First-principles data

Task: estimate the B3LYP-D4/C-PCM result for TS2 for Ge–Si bond cleavage in Ge(SiH$_{3}$)(OH)$_{2}$-SiH$_{3}$ (SiGe cluster model) by aqueous HF$_{2}$⁻ (6 further explicit waters, etchant at 1 mol/L, associative path; at this point: Ge-Si breaks).
Answer: Ge–Si distance to the leaving group 3.533 Å and unsigned wavenumber of the imaginary mode 56 cm⁻¹

Q: What does BEEF-vdW on rev-vdW-DF2 geometries give for an ordered monolayer of the phosphonic acid C10H6F17O3P (R-PO(OH)2 → RPO3H* + ½ H2, R = 1H,1H,2H,2H-perfluorodecyl) on bare WC(0001), ending in W (2.28 molecules per nm², 1 per cell) (remark: this kind of calculation missed its lab check; such changes were mostly too negative)?
A: The work function shift ΔΦ on coating is -1.61 eV.

Q: What does GGA-PBEsol give for the band of the Si-O stretch of OH bonded to Mg and Si (one mode per cell) at the reacting site after the step O-SiMe3* + MgCp2 → O-Mg(C5H5)* + Si(C5H5)Me3 (earlier: SiMe3(NMe2) binds at O-H and loses NMe2 as HNMe2) on α-cristobalite SiO2(101) with 4.9 single silanols per nm² (1.6 nm² cell) (remark: the product may have lower forms)?
A: The mean internuclear distance r of the bonds taking part in the stretch is 1.674 Å.

Q: What does rev-vdW-DF2 on r2SCAN+rVV10 geometries give for one triplet O2 molecule in amorphous Al2O3 (at one cell's bottleneck, centred 1.63 Å from the nearest atom of the undisturbed glass, closest contact O to Al 1.92 Å) (remark: not checked against measurements; a learned potential made the glass; bonds of the glass change; the search can miss sites where the gas takes an electron or reacts; for the intact gas, which may also react with the glass; the gas reacts beyond the saddle; the gas is partly an ion, which semilocal DFT favours; some of the gas's spin passes to the glass; a lower path may be missing)?
A: The activation energy for permeation, from the gas phase to the top of the easiest path through the glass is 4.49 eV and the migration barrier from the lowest-energy site to the highest saddle point on the most favorable path through the glass is 3.84 eV.

Q: What does r2SCAN+rVV10//rev-vdW-DF2 give for the reaction PtCl2(CO)2* → PtCl(CO)2* + Cl* on Si-terminated PtSi(011) (axes b < a < c) precovered with 17.7 Pt per nm² (1.58 nm² cell) (remark: the same calculation in rev-vdW-DF2 missed its lab check on clean surfaces' barriers; the surface itself rearranges)?
A: The transition-state level on the energy profile, with the gas-phase reactant as zero is -2.73 eV.

Task: estimate the RPBE-D3//r2SCAN+rVV10 result for NbCl$_{5}$ adsorbate on a bare m-HfO$_{2}$($\bar{1}$11) slab (molecular adsorption, coverage 0.76 nm⁻²) (remark: not checked against measurements; at best metastable, as a reacted form is lower in r2SCAN+rVV10).
Answer: ΔE$_{ads}$ (negative means binding) -2.72 eV

Q: What does CCSD(T)//ωB97X-D3(BJ) give for the gas-phase ion-pair formation e⁻ + ZrCl3(NCO) → ZrCl2(NCO)⁺ + Cl⁻ + e⁻ (remark: not checked against measurements)?
A: The thermochemical reaction threshold ΔE(0 K) is 9.06 eV.

Q: What does r2SCAN+rVV10 give for the reaction C2H5* + H* → C2H6(g) (recombinative desorption) at two bonded surface atoms (In-C2H5 and P-H) on otherwise clean InP(111)A-2x2 (surface supercell of 1.80 nm²) (remark: this method missed its lab check on barriers; a higher saddle may lie on the way)?
A: The activation barrier is 1.61 eV and the backward barrier from the adsorbed products is 2.15 eV.

Q: What does RPBE//rev-vdW-DF2 give for Al(CH3)2Cl adsorbed on Al-terminated Al3Ta(110) precovered with 8.6 CH3O per nm² (1.4 nm² cell) (remark: the same calculation in rev-vdW-DF2 missed its lab check on clean surfaces; an adsorbed state may be short-lived; the layer has a lower arrangement that the search missed; it binds differently on the clean surface)?
A: The shift in adsorption energy vs. the clean surface (positive if weaker) is 0.84 eV.

Task: estimate the HSE06 on r2SCAN geometries result for a Zn atom (bonded to 5 O; to 4 O without the defect; 3.58 Å from the defect) at an O vacancy holding two H (charge 0; as two H on metals; the missing O was bonded to 2 Ga and 1 Zn; nearest metals Ga at 1.7 Å, Zn at 1.8 Å, Ga at 2.1 Å, Ga at 3.0 Å and Ga at 3.3 Å) in amorphous Ga-Zn oxide (Ga:Zn = 2:1) (remark: such values missed their lab check; a learned potential made the glass).
Answer: C_Q(⁶⁷Zn) 15.6 MHz

Q: What does rev-vdW-DF2 give for an ordered monolayer of the phosphonic acid C4H11O3P (R-PO(OH)2 → RPO3H* + ½ H2, R = butyl) on adsorbate-free ZrN(100) (surface density 3.82 molecules per nm², 2 in each cell) (remark: this kind of calculation missed its lab check)?
A: The monolayer thickness (top atom of the uncoated surface to top atom of the molecules, excluding H) is 6.3 Å.

Task: estimate the LAK result for the N site occupied by C in a stack of amorphous HfO$_{2}$ between two TiN(001) contacts with an extra 5.2 O per nm² (interface 1, first electrode layer from the oxide, 1 hafnium and 5 titanium neighbours, N = 8.6×10¹³ cm⁻²) (remark: one site in one model; only its sign was checked against measurements).
Answer: ΔΦ$_{e}$, positive for increasing effective work function 0.09 eV